First-principles data

crystal	symmetry	theory	absolute difference between majority- and minority-spin VBM energies [eV]	conduction band edge splitting ΔE_c between spin channels [eV]
FeReF6	C2/m	r²SCAN+U	2.21	0.92
KMo₅O₁₃ (potassium molybdenum oxide)	P2₁	r²SCAN+U	1.62	0.73